According to r²SCAN, GeTi3O8 [Pmmm] has a harmonic mean of the directional hole effective masses of 1.933 m0.
At the PBE+D3(BJ) level, In2S3 [R-3m] (+1.5% biaxial strain in the (0001) plane, other dimensions held) shows an energy difference ΔE with respect to the unstrained lattice of 4.584 meV atom⁻¹ and a mean biaxial stress (tension positive) of 2.221 GPa.
At the LDA level, Cd5Hg3Te8 [Pm] (Pm order with 33% unlike pairs) shows a formation enthalpy of -0.27 eV per atom.
At the rVV10 level, ScB2N3 [C2/m] shows a mean atomic volume of 9.1 Å³ per atom.